We ran transition-state theory on rev-vdW-DF2//r2SCAN+rVV10 (no better than guessing on published processes) on the initial uptake of bis(acetylacetonato)dicarbonylruthenium after the inhibitor (dimethylamino)trimethylsilane (100 Pa; a full layer wherever it stays) on bare Ru(0001) versus methylated amorphous SiO2 (SiOCH model) with 2.8 Si-CH3 per nm² and 1.4 OH per nm² (precursor at 10 Pa) (remark: this method missed its lab check on sticking probabilities; first steps on ideal surfaces, not a film's selectivity; one patch of a glass that a learned potential made; the limits are for a further step that takes 1 s or no time; the slab may have a lower form; this approach missed its lab check on selectivity; uptake on Ru(0001) is rough; uptake on SiOCH is rough) and found that its lower limit of log10 of the uptake rate on Ru(0001) over that on SiOCH (150 °C) is 13.3, its lower limit of log10 of the uptake rate on Ru(0001) over that on SiOCH (250 °C) is 9.9, its lower limit of log10 of the uptake rate on Ru(0001) over that on SiOCH (350 °C) is 6.3, its upper limit of log10 of the uptake rate on Ru(0001) over that on SiOCH (150 °C) is 14.5, its upper limit of log10 of the uptake rate on Ru(0001) over that on SiOCH (250 °C) is 11.7 and its upper limit of log10 of the uptake rate on Ru(0001) over that on SiOCH (350 °C) is 9.8.